Calculated properties

[r2SCAN on r2SCAN+rVV10 geometries] clean Si-Co-Si trilayer-terminated CoSi2(111), surface Si atom (bonded to 3 Co and 2 Si, and to O of the adsorbate; level with the adsorbate-free surface's top heavy atom) beside reacted EtCOOH (split into C3H5O (on Co and Si) and OH (on Si)), adsorbed at an areal density of 0.91/nm² (remark: other products may be lower): Bader charge of Si (ground state) = 1.27 e, Bader charge of Si (with the core hole, counting its charge) = 0.46 e